a-InGaZnO (In:Ga:Zn = 3:2:1), Ga atom (bonded to 4 O; 3.97 Å from the defect) at an O vacancy (charge +2; the missing O was bonded to 3 In and 1 Zn; nearest metals In at 2.3 Å, In at 2.3 Å, Zn at 2.5 Å, In at 2.5 Å and Ga at 3.4 Å) | r²SCAN (remark: not checked against measurements; a learned potential made the glass; includes a lasting rearrangement of the glass; without the cell's charged background, about 0.2 eV higher per unit of positive charge; with the core hole its sign may differ) | initial-state Ga 1s binding-energy shift (relative to its element's mean in the defect-free film) -0.33 eV | initial-state Ga 1s binding-energy shift (relative to the same atom without the defect) -0.23 eV